## adsorbate-free TiN(100) paired with non-crystalline SiO2 bearing 4.1 OH per square nanometre, initial uptake of WCl5 with no inhibitor, precursor at 10 Pa
transition-state theory on rev-vdW-DF2//r2SCAN+rVV10 (no better than guessing on published processes) results
remark: this method missed its lab check on sticking probabilities; first steps on ideal surfaces, not a film's selectivity; one patch of a glass that a learned potential made; the slab has a lower form; this approach missed its lab check on selectivity; uptake on TiN(100) may be too high
lg of the uptake rate on TiN(100) relative to that on SiO2, at 250 °C: 1.3
lg of the uptake rate on TiN(100) relative to that on SiO2, at 400 °C: 2.0
lg of the uptake rate on TiN(100) relative to that on SiO2, at 550 °C: 2.3